Computed values

With r2SCAN with HSE06 band edges, we obtain for Cl on O's site in MgCd3O4 in P-43m a transition level above valence band (+1/0) of 1.80 eV and a transition level below conduction band (+1/0) of 0.03 eV.

Calculations on a rhombohedral BaCN2(11-20) slab (outermost layer 2 N, subsurface Ba2C2) with DFT (r2SCAN) yield a surface energy of 0.2 J/m².